Simulation summary

* Sc2Pt2Ni2ZnIn (P-4m2): HISS (remark: doubtful: the cell and its end members may not have kept one structure) energy relative to the composition-weighted average of ScPtNiZn and ScPtNiIn in their I4̄m2 forms 28.92 meV atom⁻¹